Calculated properties

[transition-state theory on optB88-vdW//r²SCAN+rVV10 (no better than guessing on published processes)] Mo(110) (clean) vs. a-SiO₂ (4.1 OH nm⁻²), initial uptake of Mo(C6H6)2 after the inhibitor (dimethylamino)trimethylsilane (100 Pa; a layer with a one-molecule gap in each cell wherever it stays), under 10 Pa of precursor (remark: r2SCAN+rVV10 missed its lab check on sticking probabilities; first steps on ideal surfaces, not a film's selectivity; one patch of a glass that a learned potential made; the slab has a lower form; this approach missed its lab check on selectivity; uptake on Mo(110) may be too high; uptake on SiO2 is rough): log10 of the uptake rate ratio of Mo(110) to SiO₂ at 150 °C = 18.2